CuAu8Sn2 [Immm] by r2SCAN meta-GGA => nearest neighbours (Cu–Au) 2.64 Å, nearest neighbours (Au–Au) 2.85 Å, nearest neighbours (Au–Sn) 2.89 Å